Simulation summary

We ran DFT (PBEsol) on AuPtEu₂ (Fm3̄m) (biaxially strained by +2.4% in the (001) plane) and found that its average Fermi velocity is 2.153 10⁵ m/s, its largest on-site spin moment is 6.524 Bohr magnetons, its E_strained − E_unstrained is 6.438 meV/atom and its average in-plane stress (tensile positive) is 2.194 GPa.